Task: estimate the r2SCAN+rVV10 result for InS (#194).
Answer: G 17 GPa and Young's modulus 43 GPa